DFT results

At the transition-state theory on HSE06-D3(BJ)//r2SCAN+rVV10 level, the reaction O-[C5H13O2Si]* + Hf(NEtMe)4 → O-Hf(NEtMe)3* + [C5H13O2Si]NEtMe (Hf(NEtMe)4 = tetrakis(ethylmethylamido)hafnium) at a full inhibitor layer of trimethoxy(propyl)silane (bound by Si(nPr)(OMe)3 + H* → SiC5H13O2* + CH4O; 2.8 per nm²), less one molecule per cell, on amorphous SiO2 with 4.1 OH/nm² (at a gas pressure of 10 Pa, in a 1.45 nm² simulation cell) (remark: not checked against measurements; crowded by its periodic images; one patch of a glass that a learned potential made; the slab has a lower form; with estimated vibrations) shows a log10 k_fwd (k_fwd in s⁻¹, adsorbed reactant) at 250 °C of -16.5.
According to transition-state theory on HSE06-D3(BJ)//r2SCAN+rVV10, the reaction N-H* + MoO2Cl2 → N-MoO2Cl* + HCl at a full inhibitor layer of acetylacetone (enol) (bound by Hacac + NH2* → C5H7O2* + NH3; 3.4 per nm²) on non-crystalline Si3N4 with 4.3 surface NH2 and 4.3 surface NH per square nanometer (at a gas pressure of 10 Pa, in a 1.16 nm² simulation cell) (remark: not checked against measurements; from a constrained structure, not a true saddle; its edge-sharing tetrahedra may be unusually reactive; one patch of a glass that a learned potential made; the slab has a lower form; with estimated vibrations) has a log10 k_fwd (k_fwd in s⁻¹, adsorbed reactant) at 400 °C of -16.1.